First-principles data

Pb8Se7Te (space group C2/m) was studied in HSEsol, where its calculated Eg^dir equals 0.687 eV.